DFT results

[transition-state theory on r2SCAN+rVV10] Si(100)-(2×1), with one H on each dimer atom, carrying the product of Mo(MeCp)(CO)2(NO) → Mo(MeCp)(CO)(NO)* + CO, H2 adsorbed, 1.18 nm² cell (remark: not checked against measurements): log10(ν_des / s⁻¹) for desorption of the intact molecule at 250 °C = 11.9, common logarithm of k_des in s⁻¹ for the molecularly adsorbed species leaving intact at 150 °C = 12.2, common logarithm of k_des in s⁻¹ for the molecularly adsorbed species leaving intact at 250 °C = 12.2, common logarithm of k_des in s⁻¹ for the molecularly adsorbed species leaving intact at 350 °C = 12.1, common logarithm of k_des in s⁻¹ for the molecularly adsorbed species leaving intact at 450 °C = 12.0
[transition-state theory on r2SCAN+rVV10] Ru(0001) (clean surface), HfCl4 adsorbed on a full inhibitor layer of methanesulfonic acid (bound by MeSO3H → CH3SO3* + ½ H2; 5.7 per nm²), less one molecule per cell,, 1.57 nm² cell (remark: not checked against measurements; a better pose may have been missed; the inhibitors move aside, over an unknown barrier; with estimated vibrations): log10(ν_des / s⁻¹) for desorption of the intact molecule at 250 °C = 17.6